Simulation summary

Formula	Space group	System	Functional	Remark	Result
fluorinated m-HfO2(-111) at a coverage of 18.3 F atoms nm⁻²	-	Cl atom (bonded to Ta; Cl-Ta 2.26 Å; one of 2 alike) of intact adsorbed TaCl5, coverage = 0.76/nm2	r2SCAN on r2SCAN+rVV10 geometries	the surface is metastable, as it has a lower form; partly dissociated, with a bond stretched by over 18%; a bond of the surface opens	net Bader charge of the chlorine atom in the ground state -0.46 e; Cl Bader charge (core-hole state, incl. hole charge) 0.14 e; extra electrons in the adsorbate's Bader volumes with the core hole relative to the ground state (overestimate of charge transfer) 0.14; spread of the Cl 2p3/2 initial-state shifts across like atoms (highest minus lowest) 0.16 eV
hydroxylated α-cristobalite SiO2(101) (single silanols, 4.9 OH/nm²)	-	Cl atom (in Cl3HSW; bonded to W; accepting 2 H bonds from O; one of 3 alike) of the adsorbed product of the step O-WCl4* + H2S → O-WCl3(SH)* + HCl (earlier: WCl5 binds at O-H and loses Cl as HCl), coverage = 0.61/nm2	r2SCAN on r2SCAN+rVV10 geometries	the product may have lower forms	net Bader charge of the chlorine atom in the ground state -0.58 e; Cl Bader charge (core-hole state, incl. hole charge) 0.06 e; extra electrons in the adsorbate's Bader volumes with the core hole relative to the ground state (overestimate of charge transfer) 0.15; spread of the Cl 2p3/2 initial-state shifts across like atoms (highest minus lowest) 0.37 eV
monoclinic ZrO2	P21/c	Cl on O's site next to F on O's site, charge 0, on the O site with 3 Zr at 2.05 to 2.16 Å, atom: Cl with 4 Zr at 2.46 to 3.13 Å, 1 F at 2.59 Å and 8 O at 2.72 to 3.06 Å, part of the defect	DFT (r2SCAN)	-	net Bader charge on Cl in the ground state -0.70 e
F-terminated Si(100)-(2×1) (one F per dimer atom)	-	Cl atom (bonded to Ta; Cl-Ta 2.23 Å) of intact adsorbed TaCl5, coverage = 0.85/nm2	r2SCAN on r2SCAN+rVV10 geometries	less sure, as electrons probably drifted into a level that the hole pulls down	Cl Bader charge (core-hole state, incl. hole charge) 0.15 e; extra electrons in the adsorbate's Bader volumes with the core hole relative to the ground state (overestimate of charge transfer) 0.19